{"formula": "Mn2Ga5", "sg": "P4/mbm", "case": "(100) surface, 13.0 Å film", "xc": "PBEsol", "surface energy [J/m²]": 1.39}
{"formula": "SnSSe", "sg": "P2/m", "case": "sheet, 1 monolayer", "xc": "rev-vdW-DF2", "calculated smallest direct gap [eV]": 0.888}